Computed values

formula & space group & functional & density of states within about 0.4 eV of the Fermi level [states/eV per atom] & spin polarisation near the Fermi level [%] & largest spin moment on one atom [μB] \\
\hline
Hf2ZrVSe8 & P2/m & rVV10 & 0.359 & 62.87 & 1.340 \\